formula & space group & method & remark & result \\
\hline
TlPaO3 & Pm-3m & DFT (r2SCAN) & - & shear modulus 61 GPa; Young's modulus 161 GPa \\
AlCdInN$_4$Sn & I-4, tetragonal & DFT (r2SCAN) & - & shear modulus 67 GPa; Young's modulus 176 GPa \\
BaMgO$_8$W$_2$ & P-3m1, trigonal & a learned potential, on a structure that the potential relaxed and DFT didn't & - & volume by a learned potential, on a structure that it relaxed and DFT didn't 16.70 Å³ per atom; formation energy by a learned potential, on a structure that it relaxed and DFT didn't -2.686 eV per atom; energy above rivals by a learned potential, on a structure that it relaxed and DFT didn't 57 meV per atom \\
Pt$_4$Tc & R-3m, rhombohedral & DFT (r2SCAN) & - & shear modulus 76 GPa; Young's modulus 210 GPa \\
BaCu$_3$KO$_6$ & Immm, orthorhombic & r2SCAN+U & - & density 4.28 g/cm³ \\
BrS$_2$ScSn & Pnma, orthorhombic & r2SCAN+rVV10 & - & density 4.16 g/cm³; energy above competing phases -12 meV/atom; cohesive energy 4.55 eV/atom \\
HfO$_{16}$Sn$_8$Ti$_3$ & C222, orthorhombic & DFT (r2SCAN) & - & shear modulus 18 GPa; Young's modulus 51 GPa \\
MoCoCa$_2$O$_6$ & P2$_1$/c, no. 14 & r2SCAN+U & - & shear modulus 72 GPa; Young's modulus 186 GPa \\
Co$_2$Pd (102) & I4/mmm, tetragonal & DFT (r2SCAN) & - & work function 4.67 eV \\
Al$_2$CdH$_4$P$_4$ & I-4, tetragonal & HSEsol & - & volume 17.5 Å³ per atom \\
CoRe$_3$ (10-10) & P6$_3$/mmc, hexagonal & RPBE & on (10−10), nearest to Re & barrier to splitting gaseous N2 in RPBE 0.51 eV \\
F$_2$LiNbO$_2$ & P2$_1$/c, monoclinic & r2SCAN+rVV10 & - & shear modulus 40 GPa; Young's modulus 100 GPa \\
Al$_4$BiMn$_5$ & P4/nmm, tetragonal & DFT (r2SCAN) & - & energy of formation -0.20 eV per atom \\
CaK$_4$S$_6$Si$_2$ & C2, monoclinic & hybrid DFT (HSE06) & - & calculated least direct gap 4.34 eV; density 2.17 g/cm³; energy above competing phases 10 meV/atom \\
RbRh2Sb2 & I4/mmm & r2SCAN+rVV10 & - & density 6.84 g/cm³; energy above competing phases -35 meV/atom; cohesive energy 4.12 eV/atom; states at Fermi level 0.32 per eV per atom \\
AlGe$_2$Ru$_2$ & I4/mmm, tetragonal & DFT (r2SCAN) & - & net moment 0.20 μB per atom \\